According to r²SCAN, Se substituting for As (site 4 of 7) in In8PAs7 (space group Cm) (1 in 21) has a unit-cell edge length a of 7.490 angstrom, a lattice constant b of 4.319 angstrom, a c of 28.20 angstrom, an average nearest-neighbor distance at the 4-coordinate dopant site of 2.751 angstrom and a relative change in mean atomic volume of 0.975 %. According to OFR2, HfTi2N3 (space group P4/nmm, no. 129) has a N(E) within ~0.4 eV of E_F of 0.394 states/eV per atom. At the PET-MAD-S 1.6 (machine-learned potential) level, a neutral Nb vacancy in NbAuAl (space group I4mm) (27-atom cell, from the pure elements) shows a formation energy of 1.5 eV. According to HSE06, a neutral Ga self-interstitial in Sc5Ga2Si (space group Fmmm, no. 69) (32-atom host supercell) has a N(E) within ~0.4 eV of E_F of 0.603 states/eV per atom. According to PET-OMAD-S (machine-learned potential), an YPt2GaSi(100) slab (space group P4/nmm, no. 129) (film thickness 8.3 Å) has a surface energy σ of 1.3 J/m². According to vdW-DF2, a Bi atom occupying a Sc lattice site (site 2 of 2) in Sc6SiSe3S2 (space group C2/m, no. 12) (1-in-18 replacement) (remark: doubtful: it includes the strain energy of another functional's geometry) has a substitution energy of 4.0 eV. At the HSE06 level, an O atom occupying a S lattice site in ordered PtS0.5Se0.5 (space group P-4m2, no. 115) (1-in-8 replacement) shows a calculated widest gap in the density of states around E_F of 1.427 eV and a calculated ε(lowest unoccupied) − ε(highest occupied) of 1.427 eV. According to r²SCAN, Ta substituting for Hf in CaY2HfAs4 (space group P2/m) (1 in 4) has a N(E) within ~0.4 eV of E_F of 0.160 states/eV per atom. According to PBEsol, a Nb atom occupying a Hf lattice site in Ba3Hf2ZrO9 (space group P-3m1, no. 164) (1-in-6 replacement) has a substitution energy of 2.8 eV. At the r²SCAN level, a VAlO3(100) slab (space group P21/m, no. 11) (film thickness 19.6 Å) (remark: not the ground state; doubtful: two programs disagree under PBEsol) shows a maximum atom-resolved spin moment of 1.695 μB. According to r2SCAN+D3(BJ), a Bi atom occupying a Se lattice site (site 2 of 4) in TaMo4S6Se4 (space group Cm, no. 8) (1-in-8 replacement) has a substitution energy of 2.2 eV. At the r²SCAN level, the (010) surface of Fe2Nb2O7 (space group C2/m) (4.0 Å film) shows an E_vac − E_CBM of 4.1 eV. According to r²SCAN, Nb2Pd (space group Fmmm, no. 69) has a unit-cell edge length a of 3.602 angstrom, a lattice constant b of 4.278 angstrom and a c of 13.07 angstrom. According to r²SCAN, a D023 ZrAl3(100) slab (film thickness 4.0 Å) has a mean nearest-neighbour distance of 2.707 angstrom, a film thickness t from the outermost nuclear positions of 3.032 angstrom and a shortest nearest-neighbor distance of 2.573 angstrom. At the Stillinger-Weber (force field) level, CdHg2SeTe2 (space group Cmc21, no. 36) shows a cell volume per atom of 32 Å^3/atom. At the LDA level, a neutral H interstitial in RbKSe5 (space group Cm) (28-atom cell) shows a calculated ε(lowest unoccupied) − ε(highest occupied) of 0.000 eV.